DFT-PBEsol predicts that Y4Fe3CoB4 (P-42m, #111) has a cell volume per atom of 16 Å^3/atom.

DFT (r2SCAN) predicts that skutterudite cobalt triarsenide(110) (no spin) has a specific surface energy of 1.3 J m⁻².

r2SCAN+U gives CaLa3Mn2TiNbO12 (P1) a bulk elastic modulus of 154 GPa.

DFT (r2SCAN) gives CuMgAuO2 (P21/c, #14) a maximum local magnetic moment of 0.60 Bohr magnetons, a magnetization of 0.00 T and an absolute DOS spin polarization at E_F of 0.00 %.

DFT (r2SCAN) predicts that TiMoN2 (P63/mmc) has a density ρ of 7.27 g/cc, a cohesion energy of 6.09 eV per atom and a N(E_F) of 0.434 per eV per atom.

r2SCAN+U gives YNiNbO5 (P21/c, #14) a cell volume per atom of 12 Å^3/atom.

r2SCAN+rVV10 predicts that LiInPo2 (I-42d, #122) has a ΔE_f of -0.5 eV per atom.

DFT (r2SCAN) gives CaAl9Sn5 (P3, #143) a cell volume per atom of 24 Å^3/atom.

DFT (r2SCAN) predicts that Fe2MnSi (Fm-3m, #225) has a computed band gap of 0.0 eV.

DFT (r2SCAN) gives Zr2Mn2Rh6Ga3Sn (R3m, #160) a net spin moment of 0.0 μB/atom.

DFT (r2SCAN) predicts that the (113) surface of YPd15Sn4 (P4/mmm) has a workfunction of 4.5 eV.

r2SCAN+U+rVV10 predicts that CrSbF10 (P21/c, #14) has a G-modulus of 12 GPa and an E of 30 GPa.

r2SCAN+rVV10 gives antimony arsenide (P2/m, #10) a density ρ of 6.08 g/cc, a cohesion energy of 2.90 eV per atom and a N(E_F) of 0.119 per eV per atom. In experiments on SbAs (hexagonal, R-3m), the density is 6 g/cm³ (298 K).

DFT (r2SCAN) gives ScAlSiO5 (P21/c, #14) a density ρ of 2.94 g/cc, a ΔE vs. competing phases of 38 meV atom⁻¹ and a cohesion energy of 6.67 eV per atom.

hybrid DFT (HSE06) gives Zn3CoO4 (P3m1, #156) a ΔE_f of -1.5 eV per atom.

r2SCAN+rVV10 gives LaHfO (Pmma) a ΔE_f of -2.1 eV per atom.